compound; system; theory; remark; Fermi level above the amorphous InGaZnO₄ VBM at which charge states +3 and +2 have equal formation energy [eV]
missing O atom with N added, near the boundary of amorphous Al₂O₃ on amorphous InGaZnO₄; 5.1 Å deep in a-Al₂O₃, measured from interface 2; HSE06; "one site in one model; a metastable level; includes a wider rearrangement of the stack; this method missed its lab check"; 1.77
O vacancy with 2 added H atoms near the amorphous SiO₂/amorphous InGaZnO₄ interface; 6.4 Å deep in a-InGaZnO₄, measured from interface 1; HISS; "one site in one model; a metastable level in HSE06; the passivant doesn't stay bonded at the defect; an unsure charge correction; its depth differs with its charge; the same calculation in HSE06 missed its lab check"; 1.91